cubic Ir in Fm-3m, self-supporting film (orientation (100), thickness 3.08 nm), 16 monolayers, 300 K, transport along [011] by PBEsol + non-self-consistent spin-orbit coupling on rescaled r²SCAN geometries (remark: not checked against measurements) -> ballistic conductance per unit width G/W 59.5 G₀/nm, ballistic conductance per unit area 1.50 ×10¹⁵ S/m², ballistic conductance per unit area relative to bulk 0.775, conductivity relative to bulk at the same constant relaxation time 0.649
tetragonal TaAs in I41md, self-supporting film (orientation (100), thickness 0.69 nm), 4 monolayers, 300 K, transport along [010] by r2SCAN meta-GGA (remark: not checked against measurements; very sensitive to the Fermi level) -> ballistic conductance per unit width for a Fermi level shift of -0.2 eV 4.67 G₀/nm, ballistic conductance per unit width for a Fermi level shift of -0.1 eV 2.77 G₀/nm, ballistic conductance per unit width for a Fermi level shift of +0.1 eV 1.69 G₀/nm, ballistic conductance per unit width for a Fermi level shift of +0.2 eV 2.99 G₀/nm
WC in P-6m2, free-standing 0.71 nm thick (0001) film, 5 atomic layers, both faces W-terminated, 300 K, current along [1-100] by PBEsol on rescaled r²SCAN geometries (remark: not checked against measurements) -> ballistic conductance per unit width G/W 5.71 G₀/nm, ballistic conductance per unit area 0.626 ×10¹⁵ S/m², ballistic conductance per unit area relative to bulk 2.06, conductivity relative to bulk at the same constant relaxation time 1.99
orthorhombic TiSi2 in Fddd, self-supporting film (orientation (111), thickness 0.87 nm), 14-atomic-layer slab, Si termination on both sides, each truncated 0.28 Å above the underlying Si layer, current in the [10-1] direction at 300 K, axes chosen so that a < b < c by RPBE on rescaled r²SCAN geometries (remark: not checked against measurements; partly reconstructed from the ideal cut) -> ballistic conductance per unit width G/W 4.54 G₀/nm, ballistic conductance per unit area 0.401 ×10¹⁵ S/m², ballistic conductance per unit area relative to bulk 0.697, conductivity relative to bulk at the same constant relaxation time 0.384
cubic NiSi2 in Fm-3m, self-supporting film (orientation (111), thickness 1.24 nm), 12 atomic layers thick, terminated on each side by Si 0.78 Å above the next Ni plane before relaxation, ordered top-side Cl adsorption at 8×10¹⁴ atoms/cm², [10-1] transport at 300 K by RPBE on rescaled r²SCAN geometries (remark: not checked against measurements) -> ballistic conductance per unit width for a Fermi level shift of -0.2 eV 8.09 G₀/nm, ballistic conductance per unit width for a Fermi level shift of -0.1 eV 7.37 G₀/nm, ballistic conductance per unit width for a Fermi level shift of +0.1 eV 8.44 G₀/nm, ballistic conductance per unit width for a Fermi level shift of +0.2 eV 8.88 G₀/nm
hexagonal MoP in P-6m2, self-supporting film (orientation (0001), thickness 1.11 nm), thickness 7 atomic layers, two P-terminated surfaces, T = 300 K, I ∥ [1-100] by r2SCAN meta-GGA (remark: not checked against measurements; very sensitive to the Fermi level) -> ballistic conductance per unit width G/W 3.82 G₀/nm, ballistic conductance per unit area 0.266 ×10¹⁵ S/m², ballistic conductance per unit area relative to bulk 0.448, conductivity relative to bulk at the same constant relaxation time 0.254
hexagonal Os in P63/mmc, self-supporting film (orientation (0001), thickness 0.86 nm), 4 monolayers, 300 K, transport along [11-20] by PBEsol + non-self-consistent spin-orbit coupling on rescaled r²SCAN geometries (remark: not checked against measurements) -> ballistic conductance per unit width G/W 15.9 G₀/nm, ballistic conductance per unit area 1.43 ×10¹⁵ S/m², ballistic conductance per unit area relative to bulk 1.27, conductivity relative to bulk at the same constant relaxation time 1.06
cubic Mo in Im-3m, self-supporting film (orientation (100), thickness 0.47 nm), 3 monolayers, 300 K, transport along [011] by PBEsol on rescaled r²SCAN geometries (remark: not checked against measurements) -> ballistic conductance per unit width G/W 9.79 G₀/nm, ballistic conductance per unit area 1.62 ×10¹⁵ S/m², ballistic conductance per unit area relative to bulk 1.31, conductivity relative to bulk at the same constant relaxation time 0.777, majority-spin ballistic conductance fraction G_maj/(G_maj + G_min) 61 %
cubic Cu in Fm-3m, self-supporting film (orientation (100), thickness 5.01 nm), 28 monolayers, 300 K, transport along [001] by RPBE on rescaled r²SCAN geometries (remark: not checked against measurements) -> ballistic conductance per unit width G/W 68.5 G₀/nm, ballistic conductance per unit area 1.03 ×10¹⁵ S/m², ballistic conductance per unit area relative to bulk 0.982, conductivity relative to bulk at the same constant relaxation time 0.965
Co in P63/mmc, free-standing 0.74 nm thick (11-20) film, 6 atomic layers, 300 K, current along [0001] by r²SCAN on rescaled PBEsol geometries (remark: not checked against measurements) -> ballistic conductance per unit width for a Fermi level shift of -0.2 eV 8.93 G₀/nm, ballistic conductance per unit width for a Fermi level shift of -0.1 eV 9.99 G₀/nm, ballistic conductance per unit width for a Fermi level shift of +0.1 eV 10.7 G₀/nm, ballistic conductance per unit width for a Fermi level shift of +0.2 eV 10.7 G₀/nm
cubic Al in Fm-3m, self-supporting film (orientation (111), thickness 0.69 nm), 3 monolayers, 300 K, transport along [1-21] by RPBE on rescaled r²SCAN geometries (remark: not checked against measurements) -> ballistic conductance per unit width G/W 10.9 G₀/nm, ballistic conductance per unit area 1.20 ×10¹⁵ S/m², ballistic conductance per unit area relative to bulk 0.808, conductivity relative to bulk at the same constant relaxation time 0.686
PtSi in Pnma, free-standing 0.84 nm thick (100) film, 12 atomic layers, both faces Si-terminated and cut 0.96 Å above the next Pt layer, 300 K, current along [001] by RPBE on rescaled r²SCAN geometries (remark: not checked against measurements) -> ballistic conductance per unit width for a Fermi level shift of -0.2 eV 3.95 G₀/nm, ballistic conductance per unit width for a Fermi level shift of -0.1 eV 3.84 G₀/nm, ballistic conductance per unit width for a Fermi level shift of +0.1 eV 4.09 G₀/nm, ballistic conductance per unit width for a Fermi level shift of +0.2 eV 4.20 G₀/nm
cubic Rh in Fm-3m, self-supporting film (orientation (100), thickness 0.19 nm), 1-atomic-layer slab, [011] transport direction, 300 K by r2SCAN meta-GGA (remark: not checked against measurements; magnetic here, unlike the bulk, perhaps spuriously) -> ballistic conductance per unit width G/W 6.46 G₀/nm, ballistic conductance per unit area 2.63 ×10¹⁵ S/m², ballistic conductance per unit area relative to bulk 1.14, conductivity relative to bulk at the same constant relaxation time 1.22, majority-spin ballistic conductance fraction G_maj/(G_maj + G_min) 29 %
tetragonal Al2Cu in I4/mcm, self-supporting film (orientation (110), thickness 1.84 nm), [1-1-1] transport at 300 K, 17-atomic-layer slab with two Al-terminated surfaces, each cleaved 1.35 Å above the underlying Al layer, top side carrying an ordered H adlayer of 4.9 × 10¹⁴ atoms/cm² by PBEsol on rescaled r²SCAN geometries (remark: not checked against measurements) -> ballistic conductance per unit width for a Fermi level shift of -0.2 eV 16.9 G₀/nm, ballistic conductance per unit width for a Fermi level shift of -0.1 eV 16.4 G₀/nm, ballistic conductance per unit width for a Fermi level shift of +0.1 eV 16.1 G₀/nm, ballistic conductance per unit width for a Fermi level shift of +0.2 eV 15.3 G₀/nm
cubic W in Im-3m, self-supporting film (orientation (110), thickness 2.24 nm), 10 monolayers, 300 K, transport along [1-1-1] by PBEsol + non-self-consistent spin-orbit coupling on rescaled r²SCAN geometries (remark: not checked against measurements) -> ballistic conductance per unit width for a Fermi level shift of -0.2 eV 26.6 G₀/nm, ballistic conductance per unit width for a Fermi level shift of -0.1 eV 26.8 G₀/nm, ballistic conductance per unit width for a Fermi level shift of +0.1 eV 29.2 G₀/nm, ballistic conductance per unit width for a Fermi level shift of +0.2 eV 31.4 G₀/nm
cubic AlNi in Pm-3m, self-supporting film (orientation (110), thickness 0.61 nm), slab of 3 atomic layers, ordered H adlayer (8.6 atoms/nm²) on the top surface, 300 K, transport along [001] by PBEsol on rescaled r²SCAN geometries (remark: not checked against measurements) -> ballistic conductance per unit width G/W 7.21 G₀/nm, ballistic conductance per unit area 0.920 ×10¹⁵ S/m², ballistic conductance per unit area relative to bulk 0.925, conductivity relative to bulk at the same constant relaxation time 0.673, ballistic conductance normalized to the clean-film value in the same crystallographic direction 0.767
cubic AlRh in Pm-3m, self-supporting film (orientation (110), thickness 1.89 nm), 9 monolayers, 300 K, transport along [1-10] by PBEsol on rescaled r²SCAN geometries (remark: not checked against measurements) -> ballistic conductance per unit width G/W 8.12 G₀/nm, ballistic conductance per unit area 0.333 ×10¹⁵ S/m², ballistic conductance per unit area relative to bulk 0.787, conductivity relative to bulk at the same constant relaxation time 0.672
Pt in Fm-3m, free-standing 0.68 nm thick (111) film, 3 atomic layers, 300 K, current along [1-21] by RPBE on rescaled PBEsol geometries (remark: not checked against measurements) -> ballistic conductance per unit width for a Fermi level shift of -0.2 eV 17.3 G₀/nm, ballistic conductance per unit width for a Fermi level shift of -0.1 eV 17.5 G₀/nm, ballistic conductance per unit width for a Fermi level shift of +0.1 eV 13.9 G₀/nm, ballistic conductance per unit width for a Fermi level shift of +0.2 eV 13.6 G₀/nm
tetragonal MoSi2 in I4/mmm, self-supporting film (orientation (110), thickness 1.13 nm), slab of 5 atomic layers, ordered F adlayer (5.6 atoms/nm²) on the top surface, 300 K, transport along [1-10] by RPBE on rescaled r²SCAN geometries (remark: not checked against measurements) -> ballistic conductance per unit width for a Fermi level shift of -0.2 eV 6.95 G₀/nm, ballistic conductance per unit width for a Fermi level shift of -0.1 eV 4.82 G₀/nm, ballistic conductance per unit width for a Fermi level shift of +0.1 eV 3.93 G₀/nm, ballistic conductance per unit width for a Fermi level shift of +0.2 eV 4.81 G₀/nm
RuAl in Pm-3m, free-standing 0.84 nm thick (110) film, 4 atomic layers, 300 K, current along [001] by PBEsol on rescaled r²SCAN geometries (remark: not checked against measurements; functionals differ widely on its moments) -> ballistic conductance per unit width G/W 12.3 G₀/nm, ballistic conductance per unit area 1.13 ×10¹⁵ S/m², ballistic conductance per unit area relative to bulk 0.884, conductivity relative to bulk at the same constant relaxation time 0.706
cubic AlPt in P213, self-supporting film (orientation (100), thickness 0.98 nm), slab of 8 atomic layers ending in Al/Pt on each side, both truncated 0.92 Å above the next Al/Pt plane, 300 K, current flow along the in-plane <100> axis of higher conductance by PBEsol on rescaled r²SCAN geometries (remark: not checked against measurements) -> ballistic conductance per unit width for a Fermi level shift of -0.2 eV 4.52 G₀/nm, ballistic conductance per unit width for a Fermi level shift of -0.1 eV 5.07 G₀/nm, ballistic conductance per unit width for a Fermi level shift of +0.1 eV 5.24 G₀/nm, ballistic conductance per unit width for a Fermi level shift of +0.2 eV 4.15 G₀/nm
orthorhombic IrSi in Pnma, self-supporting film (orientation (100), thickness 1.11 nm), 12 atomic layers thick, terminated on each side by Si 1.00 Å above the next Ir plane before relaxation, current in the [001] direction at 300 K by RPBE on rescaled r²SCAN geometries (remark: not checked against measurements) -> ballistic conductance per unit width for a Fermi level shift of -0.2 eV 7.00 G₀/nm, ballistic conductance per unit width for a Fermi level shift of -0.1 eV 7.02 G₀/nm, ballistic conductance per unit width for a Fermi level shift of +0.1 eV 8.57 G₀/nm, ballistic conductance per unit width for a Fermi level shift of +0.2 eV 8.06 G₀/nm
cubic CoSi2 in Fm-3m, self-supporting film (orientation (111), thickness 1.84 nm), 18 atomic layers thick, terminated on each side by Si 0.77 Å above the next Co plane before relaxation, ordered top-side O adsorption at 8.2×10¹⁴ atoms/cm², [1-21] transport at 300 K by RPBE on rescaled r²SCAN geometries (remark: not checked against measurements) -> ballistic conductance per unit width G/W 17.4 G₀/nm, ballistic conductance per unit area 0.722 ×10¹⁵ S/m², ballistic conductance per unit area relative to bulk 0.905, conductivity relative to bulk at the same constant relaxation time 0.681, ballistic conductance normalized to the clean-film value in the same crystallographic direction 0.908
Nb in Im-3m, free-standing 1.83 nm thick (100) film, 11 atomic layers, 300 K, current along [001] by r2SCAN meta-GGA (remark: not checked against measurements) -> ballistic conductance per unit width G/W 28.7 G₀/nm, ballistic conductance per unit area 1.22 ×10¹⁵ S/m², ballistic conductance per unit area relative to bulk 0.638, conductivity relative to bulk at the same constant relaxation time 0.519
hexagonal Ru in P63/mmc, self-supporting film (orientation (0001), thickness 1.71 nm), 8 monolayers, 300 K, transport along [1-100] by PBEsol + non-self-consistent spin-orbit coupling on rescaled r²SCAN geometries (remark: not checked against measurements) -> ballistic conductance per unit width G/W 33.1 G₀/nm, ballistic conductance per unit area 1.51 ×10¹⁵ S/m², ballistic conductance per unit area relative to bulk 1.07, conductivity relative to bulk at the same constant relaxation time 0.899
tetragonal TiAl3 in I4/mmm, self-supporting film (orientation (001), thickness 1.93 nm), D022 structure, 9 atomic layers, both faces Al-terminated, 300 K, current along [110] by PBEsol on rescaled r²SCAN geometries (remark: not checked against measurements) -> ballistic conductance per unit width for a Fermi level shift of -0.2 eV 9.51 G₀/nm, ballistic conductance per unit width for a Fermi level shift of -0.1 eV 8.86 G₀/nm, ballistic conductance per unit width for a Fermi level shift of +0.1 eV 8.18 G₀/nm, ballistic conductance per unit width for a Fermi level shift of +0.2 eV 8.79 G₀/nm
TiAl in P4/mmm, free-standing 0.69 nm thick (111) film, indices of the four-atom cell, 3 atomic layers, 300 K, current along [1-10] by r2SCAN meta-GGA (remark: not checked against measurements; magnetic here, unlike the bulk, perhaps spuriously; functionals differ widely on its moments) -> ballistic conductance per unit width G/W 3.37 G₀/nm, ballistic conductance per unit area 0.377 ×10¹⁵ S/m², ballistic conductance per unit area relative to bulk 0.448, conductivity relative to bulk at the same constant relaxation time 0.319, majority-spin ballistic conductance fraction G_maj/(G_maj + G_min) 57 %
NbAs in I41md, free-standing 1.77 nm thick (001) film, 12 atomic layers, unlike faces with the top one Nb-terminated, with 8.3 N atoms/nm² adsorbed in an ordered layer on the top face, 300 K, current along the more conductive in-plane <100> axis by PBEsol on rescaled r²SCAN geometries (remark: not checked against measurements) -> ballistic conductance per unit width for a Fermi level shift of -0.2 eV 9.81 G₀/nm, ballistic conductance per unit width for a Fermi level shift of -0.1 eV 9.46 G₀/nm, ballistic conductance per unit width for a Fermi level shift of +0.1 eV 5.36 G₀/nm, ballistic conductance per unit width for a Fermi level shift of +0.2 eV 4.73 G₀/nm
tetragonal WSi2 in I4/mmm, self-supporting film (orientation (110), thickness 0.45 nm), 2 monolayers, 300 K, transport along [1-10] by r2SCAN meta-GGA (remark: not checked against measurements) -> ballistic conductance per unit width G/W 4.39 G₀/nm, ballistic conductance per unit area 0.748 ×10¹⁵ S/m², ballistic conductance per unit area relative to bulk 5.71, conductivity relative to bulk at the same constant relaxation time 2.81
cubic ScAl3 in Pm-3m, self-supporting film (orientation (111), thickness 1.42 nm), 6 monolayers, 300 K, transport along [10-1] by PBEsol on rescaled r²SCAN geometries (remark: not checked against measurements) -> ballistic conductance per unit width for a Fermi level shift of -0.2 eV 8.59 G₀/nm, ballistic conductance per unit width for a Fermi level shift of -0.1 eV 7.36 G₀/nm, ballistic conductance per unit width for a Fermi level shift of +0.1 eV 7.13 G₀/nm, ballistic conductance per unit width for a Fermi level shift of +0.2 eV 6.79 G₀/nm
cubic AlIr in Pm-3m, self-supporting film (orientation (110), thickness 1.06 nm), 5 monolayers, 300 K, transport along [001] by r2SCAN meta-GGA (remark: not checked against measurements) -> ballistic conductance per unit width for a Fermi level shift of -0.2 eV 11.5 G₀/nm, ballistic conductance per unit width for a Fermi level shift of -0.1 eV 11.2 G₀/nm, ballistic conductance per unit width for a Fermi level shift of +0.1 eV 9.98 G₀/nm, ballistic conductance per unit width for a Fermi level shift of +0.2 eV 9.24 G₀/nm
cubic Ta in Im-3m, self-supporting film (orientation (110), thickness 3.04 nm), 13 monolayers, 300 K, transport along [1-1-1] by r2SCAN meta-GGA (remark: not checked against measurements; a lower magnetic state may have been missed) -> ballistic conductance per unit width G/W 53.5 G₀/nm, ballistic conductance per unit area 1.36 ×10¹⁵ S/m², ballistic conductance per unit area relative to bulk 0.799, conductivity relative to bulk at the same constant relaxation time 0.667